DFT results

- t-hafnium(IV) oxide, (100) facet, 9.0-Å-thick slab: HSE06@PBE calculated band gap 4.8 eV [lab value: bulk HfO2 (monoclinic, P21/c): band gap 5.7 eV]